Calculated properties

Crystal & Space group & Theory & Result \\
\hline
Ba$_6$As$_3$O & Cmc2$_1$ & r2SCAN+rVV10 & Ba–O nearest-neighbor distance 2.47 Å; Ba–As nearest-neighbor distance 3.25 Å \\
Ca$_4$Pd$_4$Ge$_3$ & C2/c & DFT-r2SCAN & Pd–Ge nearest-neighbor distance 2.50 Å; Ca–Pd nearest-neighbor distance 2.95 Å \\
LaAu$_2$Zn$_5$ & Immm & DFT-r2SCAN & Au–Zn nearest-neighbor distance 2.54 Å; La–Au nearest-neighbor distance 3.22 Å \\
AlSb2S4Cl & C2/m & r2SCAN+rVV10 & Al–S nearest-neighbor distance 2.32 Å; Sb–S nearest-neighbor distance 2.48 Å; Al–Cl nearest-neighbor distance 2.54 Å \\
LaRhZnIn$_3$ & Pmma & DFT-r2SCAN & Rh–Zn nearest-neighbor distance 2.49 Å; Rh–In nearest-neighbor distance 2.80 Å; La–Rh nearest-neighbor distance 3.14 Å \\
Cs$_2$FeVS$_4$ & Fddd & r2SCAN+rVV10 & V–S nearest-neighbor distance 2.20 Å; Fe–S nearest-neighbor distance 2.27 Å; Cs–S nearest-neighbor distance 3.52 Å \\
Ba2NpS4 & Pbam & r2SCAN+rVV10 & Np–S nearest-neighbor distance 2.64 Å; Ba–S nearest-neighbor distance 3.09 Å \\
Ni2FeTaO6 & R3 & r2SCAN+U & Ta–O nearest-neighbor distance 1.92 Å; Fe–O nearest-neighbor distance 1.94 Å; Ni–O nearest-neighbor distance 2.03 Å \\
MnNi$_{12}$Sn$_3$ & P4/mmm & DFT-r2SCAN & Mn–Ni nearest-neighbor distance 2.50 Å; Ni–Ni nearest-neighbor distance 2.50 Å; Ni–Sn nearest-neighbor distance 2.59 Å \\
AgGa$_2$Al & P3m1 & DFT-r2SCAN & Ag–Ga nearest-neighbor distance 2.64 Å; Ga–Al nearest-neighbor distance 2.81 Å \\
CaZrRh & P4/nmm & DFT-r2SCAN & Zr–Rh nearest-neighbor distance 2.65 Å; Ca–Rh nearest-neighbor distance 3.11 Å \\
TlMnTiS3 & Cmcm & DFT-r2SCAN & Mn–S nearest-neighbor distance 2.31 Å; Ti–S nearest-neighbor distance 2.51 Å; Tl–S nearest-neighbor distance 3.16 Å \\
beta-TiFeH & Pmma & DFT-r2SCAN & Fe–H nearest-neighbor distance 1.70 Å; Ti–H nearest-neighbor distance 2.17 Å \\
C16H28N2NiO8 & P-1 & r2SCAN+rVV10 & H–C nearest-neighbor distance 1.09 Å; C–O nearest-neighbor distance 1.24 Å; N–C nearest-neighbor distance 1.48 Å; Ni–O nearest-neighbor distance 2.00 Å \\
C15H16INO3 & P21 & r2SCAN+rVV10 & C–H nearest-neighbor distance 1.08 Å; C–O nearest-neighbor distance 1.20 Å; C–C nearest-neighbor distance 1.39 Å; C–N nearest-neighbor distance 1.40 Å; C–I nearest-neighbor distance 2.12 Å \\
Li$_2$YCl$_5$ & Cmcm & r2SCAN+rVV10 & Li–Cl nearest-neighbor distance 2.39 Å; Y–Cl nearest-neighbor distance 2.57 Å \\
CeNi$_2$As$_2$ & P4/nmm & DFT-r2SCAN & Ni–As nearest-neighbor distance 2.37 Å; Ce–Ni nearest-neighbor distance 3.11 Å \\
Sr4RhAg3 & Pmm2 & DFT-r2SCAN & Rh–Ag nearest-neighbor distance 2.79 Å; Ag–Ag nearest-neighbor distance 2.81 Å; Sr–Rh nearest-neighbor distance 3.12 Å; Sr–Ag nearest-neighbor distance 3.20 Å \\
PdCuAuGa & Pmmm & DFT-r2SCAN & Cu–Au nearest-neighbor distance 2.67 Å; Pd–Ga nearest-neighbor distance 2.67 Å \\
SrMgF4 & I41/a & DFT-r2SCAN & Mg–F nearest-neighbor distance 1.90 Å; Sr–F nearest-neighbor distance 2.48 Å \\
Rb3IrO4 & I4/mmm & DFT-r2SCAN & Ir–O nearest-neighbor distance 1.85 Å; Rb–O nearest-neighbor distance 2.77 Å \\
Tl$_2$MgPu$_3$O$_{12}$ & C2/m & DFT-r2SCAN & Pu–O nearest-neighbor distance 1.83 Å; Mg–O nearest-neighbor distance 2.06 Å; Tl–O nearest-neighbor distance 2.82 Å \\
Sc$_3$Zn$_7$Ga$_4$ & C2/m & DFT-r2SCAN & Zn–Ga nearest-neighbor distance 2.42 Å; Zn–Zn nearest-neighbor distance 2.54 Å; Sc–Ga nearest-neighbor distance 2.93 Å \\
Li$_2$PbCdBr$_6$ & R3 & r2SCAN+rVV10 & Li–Br nearest-neighbor distance 2.64 Å; Cd–Br nearest-neighbor distance 2.74 Å; Pb–Br nearest-neighbor distance 2.97 Å \\